Calculated properties

bare amorphous InGaZnO4, surface Ga atom (bonded to 3 O, and to N of the adsorbate; 1.9 Å below the adsorbate-free surface's top heavy atom) beside reacted Ti(NMe2)4 (split into C6H18N3Ti (on O and Zn) and C2H6N (on Ga)), coverage 0.86 per nm²
functional: PBEsol ΔSCF on r2SCAN+rVV10 geometries
remark: its lab check passed, but had no case like this; one small patch, and a learned potential made the glass; other products may be lower
Ga 2p3/2 binding energy shift relative to the substrate peak: -0.22 eV

clean GaN(10-10), surface Ga atom (bonded to 3 N, and to Cl of the adsorbate; 0.1 Å below the adsorbate-free surface's top heavy atom; one of 3 alike) beside the adsorbed product of the step HfCl4 → HfCl3* + Cl*, coverage 1.01 per nm²
functional: HSE06 ΔSCF on r2SCAN+rVV10 geometries
remark: its lab check passed, but had no case like this; the product may have lower forms
Ga 2p3/2 binding energy shift relative to the substrate peak: 0.42 eV